Compound	Space group	Functional	Remark	Spin polarization ratio at the Fermi energy (absolute value) [%]
Bi₂FeO₆	#150	r²SCAN+U	the magnetic order is undecided	17